Calculated properties

Q: What does r²SCAN give for Cu<sub>2</sub>Rh [Cmcm]?
A: The elastic Debye temperature is 341.7 K.